With DFT (PBEsol), we obtain for substitutional O_N in the TiN(001)-electrode/a-HfO2/TiN(001)-electrode stack (at interface 1, in the electrode monolayer next to the oxide, with 5 Ti–defect bonds, 8.6×10¹³ cm⁻²) (remark: one site in one model; only its sign was checked against measurements) an electron injection barrier shift (positive = EWF increase) of -0.04 eV.